| formula | symmetry | case | functional | ionization potential [eV] |
|---|---|---|---|---|
| Cs2SrV4O12 | P4/mmm | (100) surface, ending in half a plane of CsSr over 4 O, from the bulk band edges | r2SCAN meta-GGA | 4.8 |
| orthorhombic K₂PtTe₂ | Immm, #71 | (010)-oriented surface, top layer Te, then K₂Pt, from the bulk band edges | r2SCAN+rVV10 | 4.9 |